Within DFT (r2SCAN), Ce-doped MgZnO2 (Pmc2₁), 6.25% Ce_Zn, 1.3×10²¹ cm⁻³ (ordered alloy, periodic array of neutral dopants, at the undoped r2SCAN lattice, no spin-orbit coupling) (remark: the same calculation in HSE06 missed its lab check; dopant states pin the Fermi level, so the carrier count is an estimate) is found to have a calculated change in the gap between the host-like VBM and CBM on doping of 0.068 eV.

rutile GeO2 (P42/mnm) with Ta at 4.17% of the Ge positions and a dopant density of 1.5 × 10²¹ /cm³ (periodic array of neutral dopants, at the undoped r2SCAN lattice, no spin-orbit coupling) was studied in HSE06 on r2SCAN geometries (remark: this method missed its lab check; other states lie between the host-like edges), where its calculated change in the gap between the host-like VBM and CBM on doping equals 0.212 eV.

Within HSE06 on r2SCAN geometries, heavily O-doped InN (P6₃mc) at a doping level of 8.9×10²⁰ cm⁻³ (2.78% of N replaced) (periodic array of neutral dopants, at the undoped r2SCAN lattice, no spin-orbit coupling) (remark: this method missed its lab check) is found to have a calculated change in the gap between the host-like VBM and CBM on doping of -0.129 eV.

Ga-doped MgZnO2 (Pmc2₁), 6.25% Ga_Mg, 1.3×10²¹ cm⁻³ (ordered alloy, periodic array of neutral dopants, at the undoped r2SCAN lattice, no spin-orbit coupling) was studied in TASK on r2SCAN geometries (remark: the same calculation in HSE06 missed its lab check), where its calculated change in the gap between the host-like VBM and CBM on doping equals -0.218 eV.

2H-WSe2 (P63/mmc) substitutionally doped with molybdenum to 6.7×10²⁰ cm⁻³ (4.17% of the tungsten sites) (bulk layered crystal, periodic array of neutral dopants, at the undoped r2SCAN+rVV10 lattice, no spin-orbit coupling) was studied in TASK on r2SCAN+rVV10 geometries (remark: the same calculation in HSE06 missed its lab check), where its calculated change in the gap between the host-like VBM and CBM on doping equals -0.009 eV.

InP:Sb (F-43m, [Sb] = 1.2×10²¹ cm⁻³, 6.25% of the P sublattice) (periodic array of neutral dopants, at the undoped r2SCAN+rVV10 lattice, no spin-orbit coupling) was studied in DFT (r2SCAN) (remark: the same calculation in HSE06 missed its lab check), where its calculated change in the gap between the host-like VBM and CBM on doping equals -0.051 eV.

Within HSE06 on r2SCAN geometries, Si3Ge (P-4m2) with Tl on 4.17% of the Si sites (1.5×10²¹ cm⁻³) (ordered alloy, periodic array of neutral dopants, site beside 2 Si and 2 Ge, at the undoped r2SCAN lattice, site symmetry mm2, no spin-orbit coupling) (remark: this method missed its lab check; another form is close in energy, and other methods may prefer it) is found to have a calculated change in the gap between the host-like VBM and CBM on doping of -0.275 eV.

heavily selenium-doped 3C-SiC (F-43m, doping concentration 3.0×10²¹ cm⁻³, 6.25% C-site substitution) (periodic array of neutral dopants, at the undoped r2SCAN lattice, no spin-orbit coupling) was studied in TASK on r2SCAN geometries (remark: the same calculation in HSE06 missed its lab check), where its calculated change in the gap between the host-like VBM and CBM on doping equals -0.268 eV.

O-site-doped In2O3 (Ia-3) with [H]/([H] + [O]) = 1.04% (4.8×10²⁰ cm⁻³) (periodic array of neutral dopants, at the undoped r2SCAN lattice, no spin-orbit coupling) was studied in TASK on r2SCAN geometries (remark: the same calculation in HSE06 missed its lab check), where its calculated change in the gap between the host-like VBM and CBM on doping equals 0.073 eV.

Within TASK on r2SCAN geometries, α-Ga2O3 (R-3c) with Hf on 3.12% of the Ga sites (1.3×10²¹ cm⁻³) (periodic array of neutral dopants, at the undoped r2SCAN lattice, no spin-orbit coupling) (remark: the same calculation in HSE06 missed its lab check) is found to have a calculated change in the gap between the host-like VBM and CBM on doping of 0.092 eV.

Within TASK on r2SCAN geometries, AlSb:O (F-43m, N_O = 5.4×10²⁰ cm⁻³, 3.12% of Sb sites) (periodic array of neutral dopants, at the undoped r2SCAN+rVV10 lattice, site symmetry 3m, no spin-orbit coupling) (remark: not checked against measurements; other states lie between the host-like edges) is found to have a calculated change in the gap between the host-like VBM and CBM on doping of 0.043 eV.

Within TASK on r2SCAN geometries, BP:Mg (F-43m, [Mg] = 2.7×10²¹ cm⁻³, 6.25% of the B sublattice) (periodic array of neutral dopants, at the undoped r2SCAN lattice, no spin-orbit coupling) (remark: the same calculation in HSE06 missed its lab check) is found to have a calculated change in the gap between the host-like VBM and CBM on doping of -0.323 eV.